Calculated properties

Crystal & System & Theory & Remark & ΔWF upon coating [eV] \\
\hline
bare Cu(111) & ordered monolayer of the phosphonic acid C10H6F17O3P (R-PO(OH)2 → RPO3* + H2, R = 1H,1H,2H,2H-perfluorodecyl), 3.04 molecules per nm², 1 per cell & rev-vdW-DF2 & this kind of calculation missed its lab check; such changes were mostly too negative & 1.21 \\